| compound | system | method | remark | polymorph energy of the bulk from which the slab was cut, measured from the monoclinic (P21/c) bulk [meV per cation] |
|---|---|---|---|---|
| isolated slab with 3 metal-atom layers built from bulk ferroelectric Pca21 HfO2 in the (010) orientation | polar axis c, bare | r2SCAN on r2SCAN+rVV10 geometries | not checked against measurements | 61.7 |
| a free-standing (001) film of 6 cation layers cut from tetragonal (P42/nmc) ZrO2 | indexed on a 3.6 × 3.6 × 5.2 Å cell, with 1 H2O taken up on each face per 26 Å² cell | r2SCAN on r2SCAN+rVV10 geometries | not checked against measurements | 79.8 |
| a free-standing (001) film of 6 cation layers cut from polar orthorhombic (Pca21) Hf0.5Zr0.5O2 | polar axis c, Hf and Zr in alternate planes, with 1 HCl taken up on each face per 26 Å² cell, faces named by its polarization as cut | PBEsol on r2SCAN+rVV10 geometries | not checked against measurements | 55.8 |